Simulation summary

crystal  symmetry  case  theory  remark  result
(10-10)-oriented BaSn2Te3 surface  P-3m1  15.9 Å slab  optB88-vdW  -  calculated VBM–CBM gap 0.70 eV
CrMo3Fe2  Amm2  -  GGA-PBEsol  -  net magnetic moment μ 0.66 μ_B/atom
Mg3CdHgSeTe4  P1  -  r²SCAN  -  incompressibility 41 GPa
Cr3W3Pt2  R32  -  optB86b-vdW  -  net magnetic moment μ 0.29 μ_B/atom
Co4Ni3  Immm  -  PET-OMat-S (machine-learned potential)  -  lowest optical-branch frequency at the BZ center (negative for an imaginary mode) 83.32 cm-1
Al5P4Sb  Cm  neutral aluminum vacancy defect (Vac_Al) (site 3 of 5), 50-atom cell, μi = μi(pure element)  r²SCAN  -  defect formation enthalpy ΔHf 3.42 eV
Ti4AlC2S  P-6m2  -  GGA-PBEsol  -  elastic stiffness c33 309.5 GPa; elastic stiffness c44 139.5 GPa; Poisson's ratio (Voigt–Reuss–Hill average) 0.181; isotropic aggregate VP 8.761 km s⁻¹; polycrystalline transverse sound velocity 5.466 km s⁻¹; Debye temperature from elastic constants 765.0 K
(100)-oriented Sc4Ru3Co surface  I4/mmm  11.1 Å slab  GGA-PBEsol  -  density of states within about 0.2 eV of the Fermi energy 0.856 states/eV per atom
(110)-oriented AgInSn2 surface  P4/mmm  9.3 Å slab  HSE06  -  calculated VBM–CBM gap 0.00 eV
sodium tin bromide  Cmc21  sheet, layer number N = 1  r2SCAN+rVV10  -  conduction band minimum below the vacuum level 3.82 eV
Zr3NiAuCuAl3  P3  -  GGA-PBEsol  -  density of states within about 0.4 eV of the Fermi energy 0.530 states/eV per atom
(010)-oriented double perovskite La2ZnPtO6 surface  -  11.4 Å slab  vdW-DF  doubtful: it includes the strain energy of another functional's geometry  surface formation energy 1.40 J m-2
Ca2RhGeSn  C2/m  neutral germanium vacancy defect (Vac_Ge), 30-atom cell, μi = μi(pure element)  HSE06  doubtful: it includes the strain energy of another functional's geometry  defect formation enthalpy ΔHf 2.47 eV
(110)-oriented Y4ZnAl3 surface  P4/mmm  10.0 Å slab  HSEsol  -  calculated VBM–CBM gap 0.00 eV
La2Ir4CuSi3  P-4m2  neutral silicon vacancy defect (Vac_Si) (4-fold site), 30-atom cell, μi = μi(pure element)  r2SCAN+SOC  doubtful: it includes the strain energy of another functional's geometry  defect formation enthalpy ΔHf 2.42 eV
WRu2Si  -  (110) film, ~8 Å thick, indexed on the ordered crystal's axes, outermost Ru replaced by Co  HISS  -  electron work function 4.55 eV
CaNi2In2  C2/m  (010) surface, 6.0 Å film  HSE06  -  calculated VBM–CBM gap 0.00 eV
ScRuGa5  P4/mmm  lutetium substituting for scandium (Lu_Sc), on 1 of 4 sublattice sites  GGA-PBEsol  -  energy of substitution 0.04 eV
Ca2RhPd3Ge4  P-4m2  neutral Ca vacancy, 40-atom cell, from the pure elements  SevenNet-l3i5 (machine-learned potential)  -  defect formation enthalpy ΔHf 2.77 eV
Co2PtNi  I4/mmm  neutral platinum vacancy defect (Vac_Pt), 36-atom cell, μi = μi(pure element)  GGA-PBEsol  -  defect formation enthalpy ΔHf 2.53 eV
Li2BaMnV2O8  P-3  neutral vanadium on the lithium site, cell size N_atoms = 42  HSE06  -  calculated widest band gap in the vicinity of the Fermi level 1.485 eV; calculated energy gap between occupied and unoccupied states 0.505 eV; total magnetization of the cell 19 Bohr magnetons; maximum local spin moment 4.387 Bohr magnetons
Pt6AgIn  P4/mmm  -  HISS  -  density of states within about 0.4 eV of the Fermi energy 0.621 states/eV per atom
Pd2Cu7Al2Sn  Imm2  -  r²SCAN  -  calculated VBM–CBM gap 0.00 eV
Pd2NiTe6  P-31m  neutral Pd vacancy, 27-atom cell  r²SCAN  -  density of states within about 0.4 eV of the Fermi energy 0.496 states/eV per atom